Computed values

[HSE06 on r2SCAN geometries] Pmc21 MgZnO2 doped with 2.6×10^21 cm^-3 Nb on Mg sites (12.5% substitution), chemically ordered alloy, periodic neutral impurities, r2SCAN lattice of the undoped host, spin-orbit coupling neglected (remark: not checked against measurements; unreliable, as the coarse k-mesh may polarize the carriers falsely): VBM spin splitting (minority − majority) = 0.023 eV, difference in conduction band edge energy between spin channels (minority minus majority) = 0.084 eV